Simulation summary

[PET-OMAD-S (machine-learned potential)] β-K2SO4-type Ba2SiO4, (010) plane strained biaxially by +1.5%, remaining dimensions unchanged: strain energy = 3.761 meV/atom, mean in-plane stress σ∥ (positive = tensile) = 2.424 GPa
[PBE] Ge2STe in Pm, -1% biaxial strain in the (001) plane: strain energy = 1.557 meV/atom, mean in-plane stress σ∥ (positive = tensile) = -0.958 GPa
[SevenNet-l3i5+D3(BJ) (machine-learned potential)] MnFe2Al in R-3m, No. 166, biaxially strained by +1% in the (11-20) plane: strain energy = 2.430 meV/atom, mean in-plane stress σ∥ (positive = tensile) = 3.435 GPa
[PBEsol] MgZn2O3 in Imm2, No. 44, under uniaxial strain of +2.4% in the [001] direction, other dimensions fixed: strain energy = 3.074 meV/atom, applied uniaxial stress (σ > 0 for tension) = 3.765 GPa
[HSE06] Sc2GeSiO7 in Cm, No. 8, biaxially strained by +0.8% in the (001) plane (remark: doubtful: it includes the strain energy of another functional's geometry): strain energy = -0.170 meV/atom
[MEAM (force field)] MnFe2Ni9 in P-3m1, No. 164, uniaxial strain ε = +1.5% along [11-20]: strain energy = 1.655 meV/atom, applied uniaxial stress (σ > 0 for tension) = 3.071 GPa
[PBEsol] Ge2NPO in Cc, +2.4% biaxial strain in the (001) plane: strain energy = 6.227 meV/atom, mean in-plane stress σ∥ (positive = tensile) = 2.642 GPa
[SevenNet-l3i5 (machine-learned potential)] HfCoGa in P-62m, No. 189, biaxially strained by -3% in the (10-10) plane: strain energy = 10.80 meV/atom, mean in-plane stress σ∥ (positive = tensile) = -4.147 GPa
[SevenNet-l3i5 (machine-learned potential)] K2TaNbO6 in P4mm, No. 99, biaxially strained by +1% in the (001) plane: strain energy = 2.892 meV/atom, mean in-plane stress σ∥ (positive = tensile) = 3.470 GPa
[EAM (force field)] Fe3Co8Pd in P2/m, No. 10, biaxially strained by -2% in the (010) plane: strain energy = 3.343 meV/atom, mean in-plane stress σ∥ (positive = tensile) = -2.510 GPa
[PET-MAD-S 1.6 (machine-learned potential)] ordered Sn0.25Si0.75C in P-43m, No. 215, uniaxial strain ε = -0.5% along [111]: strain energy = 0.422 meV/atom, applied uniaxial stress (σ > 0 for tension) = -2.297 GPa
[MACE-MPA-0+D3(BJ) (machine-learned potential)] TlI-type SnS, (100) plane strained biaxially by -1.5%, remaining dimensions unchanged: strain energy = 2.781 meV/atom, mean in-plane stress σ∥ (positive = tensile) = -1.329 GPa
[PET-MAD-S 1.6 (machine-learned potential)] ordered Mg0.5Hg0.5S in P-4m2, No. 115, biaxially strained by -3.6% in the (001) plane: strain energy = 9.137 meV/atom, mean in-plane stress σ∥ (positive = tensile) = -1.755 GPa
[PBE] α-BiB3O6 in C2, +1.5% biaxial strain in the (100) plane: strain energy = 0.959 meV/atom, mean in-plane stress σ∥ (positive = tensile) = 0.815 GPa
[SevenNet-0 (machine-learned potential)] Zn2SSe in P3m1, +3% biaxial strain in the (0001) plane, other dimensions held: strain energy = 17.25 meV/atom, mean in-plane stress σ∥ (positive = tensile) = 3.919 GPa
[SevenNet-l3i5 (machine-learned potential)] Al5As2Sb3 in I-4m2, +0.5% biaxial strain in the (001) plane: strain energy = 0.291 meV/atom, mean in-plane stress σ∥ (positive = tensile) = 0.331 GPa
[PET-MAD-S 1.6 (machine-learned potential)] Ta3NbO10 in Pm, +2.4% biaxial strain in the (001) plane: strain energy = 2.233 meV/atom, mean in-plane stress σ∥ (positive = tensile) = 0.708 GPa
[PBE] ferroelectric LiNbO3 in R3c, No. 161, biaxially strained by -1.2% in the (11-20) plane: strain energy = 2.411 meV/atom, mean in-plane stress σ∥ (positive = tensile) = -2.828 GPa
[r²SCAN+D3(BJ)] ordered In2S1.5Se1.5 in P2/m, No. 10, (001) plane strained biaxially by +3%, remaining dimensions unchanged: strain energy = 19.00 meV/atom, mean in-plane stress σ∥ (positive = tensile) = 3.921 GPa
[PET-OMAD-S (machine-learned potential)] Ba10N5ClBr4 in R-3m, No. 166, uniaxial strain ε = +1.5% along [11-20]: strain energy = 0.776 meV/atom, applied uniaxial stress (σ > 0 for tension) = 0.585 GPa
[PBE] SnSiO4 in Cmmm, -1% uniaxial strain along [100]: strain energy = 1.331 meV/atom, applied uniaxial stress (σ > 0 for tension) = -3.855 GPa
[CHGNet 0.3.0 (machine-learned potential)] NiO in R-3m, No. 166, applied [1-100]–[0001] shear of +5.4%: strain energy = 5.518 meV/atom, shearing stress = 3.311 GPa
[PET-OMAD-S (machine-learned potential)] Sr4ScNbO8 in C2/m, No. 12, uniaxial strain ε = +1% along [010]: strain energy = 0.984 meV/atom, applied uniaxial stress (σ > 0 for tension) = 2.168 GPa
[PBE] RbLuSe2 in R-3m, +1.5% uniaxial strain along [0001]: strain energy = 1.216 meV/atom, applied uniaxial stress (σ > 0 for tension) = 0.887 GPa